Simulation summary

Within r2SCAN+rVV10, P63/mmc MoSe2(0001) on Fm-3m RbF(100) is found to have a W_sep of 0.245 J m⁻², a minimum atom–atom distance between film and substrate of 3.60 Å and a potential step due to the interface dipole of 0.599 eV.
Within r2SCAN+rVV10, Bi(0001)/La2O3(0001) (remark: this method failed a lab check: a work of adhesion's change between two substrates) is found to have a W_sep of 0.330 J m⁻², an adhesion work (no more than twice the surface energy of the metal) of 0.329 J m⁻² and an equilibrium wetting angle θ_eq of 86.6 degrees.
Within r2SCAN+rVV10, CoAl(110) [Pm-3m] with an In(101) [I4/mmm] overlayer is found to have a W_sep of 2.23 J m⁻², a minimum atom–atom distance between film and substrate of 2.61 Å and a work function of In minus that of CoAl of -0.955 eV.
InGaAs2(112) [P-4m2] [zincblende (110)] with an In(101) [I4/mmm] overlayer was studied in r2SCAN+rVV10 (remark: this method failed a lab check: work of separation), where its W_sep equals 0.721 J m⁻².